{"compound": "h-boron nitride", "space_group": "P63/mmc", "system": "boron vacancy complexed with an oxygen atom occupying a nitrogen lattice site, at the measured lattice, charge -1, spin 1/2, about C2v symmetry, nucleus: B with 3 N at 1.40 to 1.49 Å, 1.4 Å from the atom with the most spin, mean of 2 alike", "method": "r²SCAN on HSE06 geometries", "remark": "in a test radical the isotropic part was over 25% off the all-electron value", "isotropic ¹¹B hyperfine coupling constant [MHz]": 6.17, "axial part b of the boron-11 hyperfine tensor (where A∥ = a + 2b) [MHz]": 5.25}